Compound, Case, Method, Remark, Result
a-Si3N4 with 4.3 NH2/nm² and 4.3 NH/nm², "etch step (*N)SiF3 + HF(g) + NH3(g) → *NH + NH3(g) + SiF4(g) (HF breaking the last Si-N back bond, with NH3 as the proton's relay; once the site has reacted with 2 HF), Si site with initial Si-F bond lengths of 1.58, 1.58 and 1.58 Å and Si-N of 1.67 Å, cleavage of the 1.67 Å bond, 1.16 nm² surface cell", HSE06-D3(BJ)//r2SCAN+rVV10, "its edge-sharing tetrahedra may be unusually reactive; one patch of a glass that a learned potential made; one site of one small amorphous model; the surface is metastable, as it has a lower form", "calculated gap of the thin slab with its surface states (after the step, with any gaseous product gone) 4.25 eV; highest occupied level of the slab (after the step, with any gaseous product gone, relative to vacuum) -5.11 eV; lowest unoccupied level of the slab (after the step, with any gaseous product gone, relative to vacuum) -0.85 eV"
clean GaAs(110) surface, "etch step (*As)2(*AsH)GaBr → the surface without it + GaBr(g) (GaBr leaving; once the site has reacted with 1 HBr), 1.35 nm² surface cell", HSE06-D3(BJ)//r2SCAN+rVV10, "a structure isn't fully relaxed; it's only for a move to another site; its electronic state is in doubt; its k-points omit Γ, so the gap may be too wide; the saddle may be that of another motion", calculated gap of the thin slab with its surface states (at the transition state) 0.40 eV
bare wurtzite ZnO(10-10), "reaction NH3 → NH2* + H* (dissociative adsorption), 1.34 nm² cell", HSE06-D3(BJ)//r2SCAN+rVV10, -, "calculated gap of the thin slab with its surface states (before the step) 2.51 eV; highest occupied level of the slab (before the step, relative to vacuum) -6.72 eV; lowest unoccupied level of the slab (before the step, relative to vacuum) -4.21 eV; calculated gap of the thin slab with its surface states (at the transition state) 2.54 eV; calculated gap of the thin slab with its surface states (with the products adsorbed) 2.34 eV"
"Si(110), with one H on each top Si atom", "etch step (*Si)(*SiH)SiF2 + F(g) → (*Si)SiF3 + *SiH• (F• breaking the Si-Si chain bond; once the site has reacted with 1 HF), 1.25 nm² cell", r2SCAN+rVV10, "its k-points omit Γ, so the gap may be too wide", calculated gap of the thin slab with its surface states (before the step) 2.05 eV
α-cristobalite SiO2(101) slab terminated by 4.9 single Si–OH groups per nm² of surface, "etch step (*CH2)SiF3 + HF(g) → *CH3 + SiF4(g) (HF breaking the last Si-C back bond), 1.63 nm² surface cell", HSE06-D3(BJ)//r2SCAN+rVV10, -, "calculated gap of the thin slab with its surface states (before the step) 7.75 eV; highest occupied level of the slab (before the step, relative to vacuum) -9.18 eV; lowest unoccupied level of the slab (before the step, relative to vacuum) -1.43 eV; calculated gap of the thin slab with its surface states (at the transition state) 7.81 eV; calculated gap of the thin slab with its surface states (after the step, with any gaseous product gone) 7.57 eV; highest occupied level of the slab (after the step, with any gaseous product gone, relative to vacuum) -8.83 eV"
"fluorinated anatase TiO2(101), with 5.2 terminal F and 5.2 bridging F per nm²", "etch step *TiF + *O + HF(g) + H2O(g) → *TiF-F + *O-H + H2O(g), where F is shared with Ti (HF splitting its H-F bond over TiF and O, with H2O as the proton's relay), at a site with one Ti that starts bonded to O at 1.86, O at 1.93, O at 1.93, O at 1.96, O at 2.00 and F at 1.98 Å, 1.16 nm² cell", HSE06-D3(BJ)//r2SCAN+rVV10, -, "calculated gap of the thin slab with its surface states (before the step) 4.07 eV; highest occupied level of the slab (before the step, relative to vacuum) -10.55 eV; lowest unoccupied level of the slab (before the step, relative to vacuum) -6.48 eV; calculated gap of the thin slab with its surface states (after the step, with any gaseous product gone) 4.09 eV; highest occupied level of the slab (after the step, with any gaseous product gone, relative to vacuum) -10.44 eV; lowest unoccupied level of the slab (after the step, with any gaseous product gone, relative to vacuum) -6.35 eV"
"hydroxylated Al2O3(0001) of the α phase, with 15.3 bridging OH groups per nm²", "reaction O-H* + (O)2InMe* → (O)3In* + CH4 (later ligand exchange; following O-H* + InMe3 → O-InMe2* + CH4 and then O-H* + O-InMe2* → (O)2InMe* + CH4; the grafted In is bonded to two O and one OH of the surface), 1.37 nm² supercell", HSE06-D3(BJ)//r2SCAN+rVV10, -, "calculated gap of the thin slab with its surface states (before the step) 5.35 eV; highest occupied level of the slab (before the step, relative to vacuum) -6.22 eV; lowest unoccupied level of the slab (before the step, relative to vacuum) -0.87 eV; calculated gap of the thin slab with its surface states (at the transition state) 4.97 eV; calculated gap of the thin slab with its surface states (after the step, with any gaseous product gone) 4.64 eV; highest occupied level of the slab (after the step, with any gaseous product gone, relative to vacuum) -6.46 eV"
H-covered 4H-SiC(11-20), "reaction Al(CH3)3(g) + H* → Al(CH3)2* + CH4(g) (exchange with a surface group; the two bonds swap partners) at a surface Si atom, 1.07 nm² cell", HSE06-D3(BJ)//r2SCAN+rVV10, "its k-points omit Γ, so the gap may be too wide", "calculated gap of the thin slab with its surface states (before the step) 4.53 eV; highest occupied level of the slab (before the step, relative to vacuum) -5.99 eV; lowest unoccupied level of the slab (before the step, relative to vacuum) -1.46 eV; calculated gap of the thin slab with its surface states (at the transition state) 4.13 eV; calculated gap of the thin slab with its surface states (after the step, with any gaseous product gone) 4.06 eV; highest occupied level of the slab (after the step, with any gaseous product gone, relative to vacuum) -5.77 eV"
H/Ge(100)-(2×1) with H-Ge-Ge-H dimers, "etch step (*Ge)2(*GeH)Ge(OH) + HF(g) → (*Ge)(*GeH)GeF(OH) + *GeH (HF breaking the Ge-Ge back bond), 1.28 nm² surface cell", HSE06-D3(BJ)//r2SCAN+rVV10, "its k-points omit Γ, so the gap may be too wide", "calculated gap of the thin slab with its surface states (before the step) 1.75 eV; highest occupied level of the slab (before the step, relative to vacuum) -5.12 eV; lowest unoccupied level of the slab (before the step, relative to vacuum) -3.37 eV; calculated gap of the thin slab with its surface states (at the transition state) 1.68 eV; calculated gap of the thin slab with its surface states (with the products adsorbed) 1.78 eV"
"bare Si0.5Ge0.5(100) surface, buckled-dimer p(2×2) phase", "etch step (*Ge)(*GeF)(*Si)SiF → the surface without it + SiF2(g) (SiF2 leaving, with its neighbour's F; once the site has reacted with 1 F2), 1.22 nm² surface cell", HSE06-D3(BJ)//r2SCAN+rVV10, "its k-points omit Γ, so the gap may be too wide; one random arrangement of the alloy", "calculated gap of the thin slab with its surface states (before the step) 1.04 eV; highest occupied level of the slab (before the step, relative to vacuum) -5.91 eV; lowest unoccupied level of the slab (before the step, relative to vacuum) -4.87 eV"
hydroxylated m-HfO2(001) slab carrying 7.6 bridging OH groups per square nanometre, "reaction O-H* + SiH(NMe2)3 → O-SiH(NMe2)2* + HNMe2 (first ligand exchange), 1.06 nm² supercell", HSE06-D3(BJ)//r2SCAN+rVV10, -, "calculated gap of the thin slab with its surface states (before the step) 5.94 eV; highest occupied level of the slab (before the step, relative to vacuum) -7.85 eV; lowest unoccupied level of the slab (before the step, relative to vacuum) -1.92 eV; calculated gap of the thin slab with its surface states (at the transition state) 4.13 eV; calculated gap of the thin slab with its surface states (after the step, with any gaseous product gone) 4.88 eV; highest occupied level of the slab (after the step, with any gaseous product gone, relative to vacuum) -6.08 eV"
"amorphous Si2N2O with 1.7 NH2, 3.4 OH and 3.4 NH per nm²", "reaction NH2* + H2O → OH* + NH3 (surface group's replacement), 1.18 nm² cell", HSE06-D3(BJ)//r2SCAN+rVV10, one patch of a glass that a learned potential made, "calculated gap of the thin slab with its surface states (before the step) 5.20 eV; highest occupied level of the slab (before the step, relative to vacuum) -6.25 eV; lowest unoccupied level of the slab (before the step, relative to vacuum) -1.06 eV; calculated gap of the thin slab with its surface states (at the transition state) 4.98 eV"
clean bixbyite Y2O3(111) surface, "etch step Br2(g) → Br (on 1 O) + Br (on 3 Y) (Br2 breaking its Br-Br bond), 1.94 nm² surface cell", HSE06-D3(BJ)//r2SCAN+rVV10, -, "calculated gap of the thin slab with its surface states (before the step) 4.36 eV; highest occupied level of the slab (before the step, relative to vacuum) -6.38 eV; lowest unoccupied level of the slab (before the step, relative to vacuum) -2.01 eV; calculated gap of the thin slab with its surface states (with the products adsorbed) 3.10 eV"
"AlN(10-10), with one F on each top Al and one H on each top N", "etch step *Al + *NH + HF(g) + H2O(g) → *Al-F + *NH-H + H2O(g) (HF splitting its H-F bond over Al and NH, with H2O as the proton's relay), 0.93 nm² cell", HSE06-D3(BJ)//r2SCAN+rVV10, -, "calculated gap of the thin slab with its surface states (before the step) 6.05 eV; highest occupied level of the slab (before the step, relative to vacuum) -9.18 eV; lowest unoccupied level of the slab (before the step, relative to vacuum) -3.14 eV"